{"formula": "IrAl (CsCl prototype), Σ3 (111)[1-10] symmetric tilt grain boundary, P on Ir site", "case": "1 solute atom per 0.62 nm²", "xc": "RPBE", "remark": "not checked against measurements; the fracture surfaces are metastable", "free-surface minus interface segregation energy per solute atom (Rice-Wang, negative = embrittling), with the solute at its as-cleaved surface site [eV]": -1.73}